Sr2CuSi in Amm2 was studied in PBEsol, where its electron-phonon resistivity at 300 K equals 42.2 μΩ·cm.
W$_5$TiAl$_2$ in No. 115 was studied in PBEsol, where its electron-phonon resistivity at 300 K equals 65.8 μΩ·cm.
Within PBEsol, Sc$_2$Rh$_6$B in No. 225 is found to have an electron-phonon resistivity at 300 K of 10.7 μΩ·cm.
Within PBEsol, TiIrRhCu in Pmmm is found to have an electron-phonon resistivity at 300 K of 26.3 μΩ·cm.
Within PBEsol, Ti$_2$HfMo$_2$ in No. 166 (lattice fixed to that of Ti$_2$TaMo$_2$) is found to have an electron-phonon resistivity at 300 K of 45.0 μΩ·cm.
Within PBEsol, AuZn in No. 198 is found to have an electron-phonon resistivity at 300 K of 11.8 μΩ·cm. Experiment gives AuZn (Pm-3m) a resistivity of 7.9 μΩ cm (298 K).
Hf$_2$Al in No. 194 was studied in r2SCAN, where its electron-phonon resistivity at 300 K equals 43.4 μΩ·cm.
Within PBEsol, Ca$_3$InO in No. 221 is found to have an electron-phonon resistivity at 300 K of 43.5 μΩ·cm.